triclinic C<sub>11</sub>H<sub>7</sub>Cl<sub>3</sub>N<sub>2</sub>O (No. 2)
functional: r²SCAN+rVV10
electron band mass: 5.30 m_e